Computed values

Crystal	Case	Theory	Remark	C_Q(⁷¹Ga) [MHz]
amorphous Ga2O3 (a-Ga2O3)	Ga atom (bonded to 4 O; 3.76 Å from the defect) at an O vacancy holding one H (charge +1; as H on metal; the missing O was bonded to 3 Ga; nearest metals Ga at 1.7 Å, Ga at 1.8 Å, Ga at 2.4 Å, Ga at 3.0 Å and Ga at 3.1 Å)	HSE06 on r²SCAN geometries	such values missed their lab check; a learned potential made the glass; includes a lasting rearrangement of the glass	18.9